Calculated properties

compound & symmetry & system & functional & remark & result & lab value \\
\hline
L12 Fe3Ga & Pm-3m & (111) surface, 8.4 Å film & DFT-LDA & - & calculated band gap 0.0 eV & - \\
Li₃Ga₂AlO₆(100) slab & C2/m & 12.9 Å film & DFT (PBE) & - & electron affinity 3.0 eV & - \\
theta-Al₂O₃ & C2/m & - & r2SCAN meta-GGA & - & formation energy -3.4 eV/atom & Al2O3 (phase not stated): formation enthalpy = -1676 kJ/mol (298.15 K) \\
ordered Ga₀.₈Al₀.₂P & Imm2 & neutral V_P defect (next to 2 Al and 2 Ga), 30-atom cell, from the pure elements & r2SCAN meta-GGA & doubtful: it includes the strain energy of another functional's geometry & formation energy 4.5 eV & - \\
ordered Mg₀.₇₅Zn₀.₂₅Te & P4̄3m & Cl_Te defect, 1 in 16 & SCAN & doubtful & net spin moment of the cell 0.250 μB; largest spin moment on one atom 0.052 μB & - \\
LaYGa₂O₆ & R32 & - & DFT (PBE) & - & highest zone-centre vibration of the computed cell 664.9 cm⁻¹ & - \\
IrSbS(100) slab & Pmn2₁ & 3.8 Å film & HSE06@PBE & - & calculated band gap 0.8 eV & - \\
CrTi₃ZrN₅(110) slab & I4mm & 8.6 Å film & r2SCAN meta-GGA & - & density of states within about 0.2 eV of the Fermi level 0.326 states/eV per atom; spin polarisation near the Fermi level -6.11 %; largest spin moment on one atom 2.680 μB & - \\